Within r²SCAN, Ba3In2Sn2 in Immm, No. 71 is found to have a Ba 5p orbital occupancy per atom of 6.0, an occupied Ba 5p band centre relative to E_F of -14.16 eV, an In 5s orbital occupancy per atom of 1.2, an occupied In 5s band centre relative to E_F of -5.77 eV, an In 5p orbital occupancy per atom of 2.5 and an occupied In 5p band centre relative to E_F of -2.29 eV.

Within r²SCAN, Li4RuTcO6 in C2 is found to have a Ru 4d orbital occupancy per atom of 6.1, a Ru 4d-band center vs. VBM (occupied states) of -3.65 eV, a Tc 4d orbital occupancy per atom of 4.8, a Tc 4d-band center vs. VBM (occupied states) of -4.24 eV, an O 2p orbital occupancy per atom of 5.0 and an O 2p-band center vs. VBM (occupied states) of -4.27 eV.

Within r²SCAN, La2MgGaS5 in Cmc21, No. 36 is found to have a La 5d orbital occupancy per atom of 1.8, a La 4f orbital occupancy per atom of 0.2, an occupied La 4f band centre relative to E_F of -3.51 eV, a Ga 4s orbital occupancy per atom of 1.0, an occupied Ga 4s band centre relative to E_F of -9.08 eV and a Ga 4p orbital occupancy per atom of 1.7.

Sr2InHfO6 in P21/c, No. 14 was studied in r²SCAN, where its O 2p orbital occupancy per atom equals 5.0 and its occupied O 2p band centre relative to E_F equals -1.51 eV.

Within r²SCAN, ordered LaIn1.5Al0.5 in Fmmm, No. 69 is found to have an In 5p orbital occupancy per atom of 2.1, an occupied In 5p band centre relative to E_F of -2.36 eV, an Al 3p orbital occupancy per atom of 2.1 and an occupied Al 3p band centre relative to E_F of -2.39 eV.

RhZnSn4 in I4/mcm, No. 140 was studied in r²SCAN, where its Sn 5p orbital occupancy per atom equals 2.6 and its occupied Sn 5p band centre relative to E_F equals -3.90 eV.

Within r²SCAN+rVV10, Y3Se4 in I4/mmm is found to have an Y 4d orbital occupancy per atom of 2.0, a Se 4p orbital occupancy per atom of 4.7 and an occupied Se 4p band centre relative to E_F of -4.06 eV.

Within r²SCAN+rVV10, ordered Rb0.5Li0.5TlTe in Pmc21, No. 26 is found to have a Rb 4p orbital occupancy per atom of 6.0, a Rb 4p-band center vs. VBM (occupied states) of -11.05 eV, a Tl 6s orbital occupancy per atom of 1.8, a Tl 6s-band center vs. VBM (occupied states) of -4.80 eV, a Tl 6p orbital occupancy per atom of 1.2 and a Te 5s orbital occupancy per atom of 1.8.